DFT results

Q: What does r2SCAN give for Y$_2$BaGeN$_4$ (Cmcm, orthorhombic)?
A: The field gradient Vzz (Ge) is -12.6 ×10²¹ V/m², the field gradient's asymmetry (Ge) is 0.14, the quadrupole coupling size (Ge) is 59.8 MHz and the highest NQR line (Ge) is 9.95 MHz.

Q: What does r2SCAN give for Mn$_4$Nb$_5$P$_4$ (I4/m, tetragonal)?
A: The field gradient Vzz (Mn) is 1.34 ×10²¹ V/m², the field gradient's asymmetry (Mn) is 0.27, the quadrupole coupling size (Mn) is 10.7 MHz, the highest NQR line (Mn) is 3.16 MHz, the field gradient Vzz (P) is 1.66 ×10²¹ V/m² and the field gradient's asymmetry (P) is 0.62.

Q: What does r2SCAN give for HfNiSi (Pnma)?
A: The field gradient Vzz (Hf) is -10.6 ×10²¹ V/m², the field gradient's asymmetry (Hf) is 0.17, the quadrupole coupling size (Hf) is 861 MHz, the highest NQR line (Hf) is 184 MHz, the field gradient Vzz (Ni) is 2.10 ×10²¹ V/m² and the field gradient's asymmetry (Ni) is 0.93.

Task: estimate the r2SCAN result for InPt$_5$ (C2/m, monoclinic).
Answer: field gradient Vzz (In) 1.64 ×10²¹ V/m², field gradient's asymmetry (In) 0.80, quadrupole coupling size (In) 30.6 MHz and highest NQR line (In) 4.83 MHz

Q: What does r2SCAN give for Ti$_4$ScN$_5$ (Immm, orthorhombic)?
A: The field gradient Vzz (Sc) is -2.22 ×10²¹ V/m², the field gradient's asymmetry (Sc) is 0.23, the quadrupole coupling size (Sc) is 11.8 MHz and the highest NQR line (Sc) is 2.52 MHz.

Task: estimate the r2SCAN+rVV10 result for Ba2Au3InBi4 (P-4m2).
Answer: field gradient Vzz (Ba) -0.91 ×10²¹ V/m², field gradient's asymmetry (Ba) 0.52, quadrupole coupling size (Ba) 5.18 MHz, highest NQR line (Ba) 2.70 MHz, field gradient Vzz (In) -10.5 ×10²¹ V/m² and field gradient's asymmetry (In) 0.00

Task: estimate the r2SCAN result for GaMo4Se4S4 (F-43m).
Answer: field gradient Vzz (Ga) 0.57 ×10²¹ V/m², field gradient's asymmetry (Ga) 0.28, quadrupole coupling size (Ga) 2.34 MHz, highest NQR line (Ga) 1.18 MHz, field gradient Vzz (Mo) -2.87 ×10²¹ V/m² and field gradient's asymmetry (Mo) 0.50

Q: What does r2SCAN+rVV10 give for SbTeCl (P3m1)?
A: The field gradient Vzz (Cl) is 1.20 ×10²¹ V/m², the field gradient's asymmetry (Cl) is 0.00, the quadrupole coupling size (Cl) is 2.37 MHz and the highest NQR line (Cl) is 1.18 MHz.

Q: What does r2SCAN give for Ca2AgZn (P4/mmm)?
A: The field gradient Vzz (Ca) is 0.08 ×10²¹ V/m², the field gradient's asymmetry (Ca) is 0.63, the quadrupole coupling size (Ca) is 0.078 MHz, the highest NQR line (Ca) is 0.016 MHz, the field gradient Vzz (Ag) is 2.00 ×10²¹ V/m² and the field gradient's asymmetry (Ag) is 0.00.

Task: estimate the r2SCAN+U result for Pd$_3$FeBi$_2$O$_8$ (P$\bar{1}$, triclinic).
Answer: field gradient Vzz (Bi) -30.4 ×10²¹ V/m², field gradient's asymmetry (Bi) 0.60, quadrupole coupling size (Bi) 310 MHz, highest NQR line (Bi) 50.2 MHz, field gradient Vzz (Fe) 4.83 ×10²¹ V/m² and field gradient's asymmetry (Fe) 0.65

Task: estimate the r2SCAN result for BaCaPdSi3 (Fmmm).
Answer: field gradient Vzz (Ba) -6.24 ×10²¹ V/m², field gradient's asymmetry (Ba) 0.25, quadrupole coupling size (Ba) 35.6 MHz, highest NQR line (Ba) 18.0 MHz, field gradient Vzz (Ca) -1.23 ×10²¹ V/m² and field gradient's asymmetry (Ca) 0.08

Q: What does r2SCAN give for PdPu (Pnma, orthorhombic)?
A: The field gradient Vzz (Pd) is 5.92 ×10²¹ V/m², the field gradient's asymmetry (Pd) is 0.41, the quadrupole coupling size (Pd) is 94.4 MHz and the highest NQR line (Pd) is 27.5 MHz.